| Formula | System | Method | Remark | Ru 3d5/2 binding energy (referenced to the Fermi level, calibrated to one measured line) [eV] | Ru 3d5/2 BE shift from the substrate signal [eV] | Ru 3d5/2 XPS shift due to initial-state effects, measured from the substrate's own peak [eV] | Core-hole screening contribution to the Ru 3d5/2 BE shift relative to the substrate signal [eV] |
|---|---|---|---|---|---|---|---|
| clean Ru(0001) surface | surface Ru atom (bonded to H and 9 Ru; level with the adsorbate-free surface's top heavy atom; one of 2 alike) beside reacted trisilylamine (split into H6NSi3 (on Ru) and 3 × H (on Ru)), 0.99 nm⁻² coverage | r²SCAN ΔSCF on r²SCAN+rVV10 geometries | its lab check passed, but had no case like this; other products may be lower | 279.70 | -0.30 | -0.23 | -0.07 |